{"compound": "Sr2Hg2InGa5", "space_group": "C2", "method": "PBEsol", "volume [Å³ per atom]": 23}
{"compound": "CGeSi3", "space_group": "C2/m", "system": "at 16 gigapascals", "method": "BLYP", "density of states within about 0.2 eV of the Fermi level [states/eV per atom]": 0.215}